Computed values

compound  symmetry  case  functional  result
PdCu3Au  Cm  at 4 GPa  r²SCAN  a-axis lattice constant 8.196 Å; lattice constant b 3.797 Å; lattice parameter c 5.794 Å; density ρ 12.44 g/cm3; average nearest-neighbor distance 2.576 Å; minimum first-shell distance around Au 2.588 Å
Cd2Zn4S5Te  P3  -4.5% biaxial strain in the (0001) plane, other dimensions held  GW (G0W0 from HSE06)  calculated smallest direct gap 3.221 eV
monoclinic RbKCu₄Cl₄I₂  Pm, monoclinic  -  GGA-PBEsol  formation energy -0.9 eV atom⁻¹
tetragonal Pr₂Fe₂O₃Se₂  I4/mmm, tetragonal  -  GGA-PBEsol  mean atomic volume 15 Å3/atom
cubic NbCo₂Ir  Fm3̄m, cubic  -  LAK  mean atomic volume 14 Å3/atom
Ir2Pt7  P-31m  -  GGA-PBEsol  C33 466.4 GPa; C44 99.56 GPa; polycrystalline Poisson's ratio ν (Hill average) 0.355; aggregate compressional wave velocity V_P 4.497 km s⁻¹; transverse elastic wave velocity in the polycrystal 2.132 km s⁻¹; Debye temperature Θ_D from the average sound velocity 290.8 K
cubic MgTaCo₂  Fm3̄m, cubic  lattice fixed to that of MgTaIr₂  LDA  average DOS within approximately ±0.2 eV of the Fermi level 0.704 states/eV per atom; average Fermi velocity 2.963 10⁵ m/s; spin polarization P close to the Fermi level 32.75 %; largest atomic spin magnetic moment 0.538 Bohr magnetons
hexagonal MoAu₅  P6̄2m, hexagonal  (0001) plane strained biaxially by +1%  EAM (force field)  strain-induced change in total energy 2.152 meV/atom; mean biaxial stress (tension positive) 1.957 GPa